First-principles data

- Ni1 Ru3 in P4/mmm: r2SCAN meta-GGA density of states N(E) averaged over approximately E_F ± 0.2 eV 1.315 states/eV per atom, avg. Fermi velocity v_F 3.975 10⁵ m/s
- Cs2PdTe2 in Immm: MACE-MPA-0 (machine-learned potential) atomic volume 39 Å^3/atom
- WS3 in Pm-3m: DFT-LDA calculated E_gap 0.0 eV
- Ba1 Cd2 in Imma: HISS density of states N(E) averaged over approximately E_F ± 0.4 eV 0.670 states/eV per atom